Crystal & Space group & System & Theory & Remark & Result & measured \\
\hline
(110)-oriented Pb$_3$SnS$_2$Se$_2$ surface & P4/mmm & t$_{film}$ = 8.9 Å & HSE06 hybrid DFT & - & calculated band gap 1.07 eV & - \\
Pb$_7$S$_2$Se$_2$Te$_3$ & P-1 & - & DFT (PBEsol) & doubtful: it relaxed to a cell whose proportions differ from the given one's by over 8% & electron effective mass 0.12 m_e & - \\
Ga$_4$Ta$_3$NbO$_{16}$ & C2 & - & DFT (PBEsol) & - & formation energy -2.51 eV/atom & - \\
InSiTe$_3$ & P-31m & - & B1WC & - & calculated widest gap near the Fermi level 1.183 eV; calculated gap between filled and empty levels 1.183 eV & - \\
(010)-oriented NbRu$_2$NiAl$_2$ surface & Amm2 & t$_{film}$ = 6.3 Å & r²SCAN+rVV10 & - & work function 4.68 eV & - \\
PbSeO4 & P21/c & (001) surface, 3.5 Å film & DFT (PBEsol) & - & electron affinity 3.46 eV & - \\
Y2Pd3AgAl4 & C222 & In substituting for Pd (4-fold site), 1 in 9 & DFT (PBEsol) & - & substitution energy 0.91 eV & - \\
ferroelectric LiTaO$_3$ & R3c & substitutional Te on the Ta site, x_Te = 25% & MN15-L & - & calculated widest gap near the Fermi level 2.625 eV; calculated gap between filled and empty levels 0.073 eV & undoped LiTaO3 (R3c): band gap 4.7 eV \\
PdAl$_3$ & Pnma & - & r2SCAN meta-GGA & - & lattice constant a 6.706 Å; lattice constant b 7.721 Å; lattice constant c 5.014 Å; density 4.794 g/cm³; mean distance to the nearest neighbour 2.531 Å; shortest distance between two atoms 2.525 Å & PdAl3 (phase not stated): density 4.583 g/cm³ (X-ray) \\
(100)-oriented CaAg$_3$In surface & I4mm & t$_{film}$ = 4.1 Å & HSE06 hybrid DFT & - & work function 3.44 eV & - \\
ZrTi$_2$Mn & P4/mmm & - & PET-OMat-S (machine-learned potential) & - & formation energy -0.13 eV/atom & - \\
La$_3$PSe$_2$ & Immm & - & HSE06 hybrid DFT & doubtful: it includes the strain energy of another functional's geometry & formation energy -2.13 eV/atom & - \\
In$_2$Al$_6$As$_6$BiSb & Cm & - & PET-MAD-S 1.6+D3(BJ) (machine-learned potential) & - & formation energy -0.36 eV/atom & - \\
Ru$_3$Ga$_2$Al & - & thin (010)-oriented layer, thickness ≈ 13 Å, indexed as {110} in the underlying cubic cell, In substituted for the outermost Ga & r2SCAN meta-GGA & - & work function 4.41 eV & - \\
Ga$_2$Al$_2$PAs$_3$ & Fmm2 & neutral Al vacancy, 40-atom supercell, referenced to the pure elements & r2SCAN meta-GGA & - & formation energy 4.79 eV & - \\
(110)-oriented Pb$_3$S$_2$Br$_2$ surface & C2/m & t$_{film}$ = 8.0 Å & r2SCAN meta-GGA & - & surface energy 0.24 J/m2 & - \\
(001)-oriented Pb$_2$CdS$_3$ surface & Cmcm & t$_{film}$ = 8.7 Å & HSE06 hybrid DFT & - & mean distance to the nearest neighbour 2.681 Å; distance between the film's outermost nuclei 5.888 Å; shortest distance between two atoms 2.539 Å & - \\
CaYCu$_2$Ga$_4$ & Amm2 & - & vdW-DF3-opt1 & doubtful: it includes the strain energy of another functional's geometry & formation energy -0.49 eV/atom & - \\
(010)-oriented CoCu$_2$Al surface & C2/m & t$_{film}$ = 8.1 Å & DFT (PBEsol) & - & work function 4.17 eV & - \\
Au$_7$Ag$_3$ & C2/m & - & PET-MAD-S 1.6 (machine-learned potential) & - & bulk modulus 113 GPa & - \\
Pt4S2Se3Te3 & - & Sb substituting for Te (site 1 of 3) in a sheet, 1 in 6 & SCAN+rVV10 & doubtful: it includes the strain energy of another functional's geometry & substitution energy 0.09 eV & - \\
CuTi$_4$InSe$_8$ & I-4m2 & - & r2SCAN meta-GGA & - & lattice constant a 7.601 Å; lattice constant c 10.75 Å & - \\
(100)-oriented UNCl surface & P4/nmm & t$_{film}$ = 11.4 Å & DFT (PBEsol) & doubtful & work function 3.11 eV & - \\
Au$_9$Ag$_2$Sn & P4/mmm & neutral Ag antisite on the Au site (site 3 of 4), 24-atom supercell, referenced to the pure elements & vdW-DF3-opt2 & doubtful: it includes the strain energy of another functional's geometry & formation energy -0.08 eV & - \\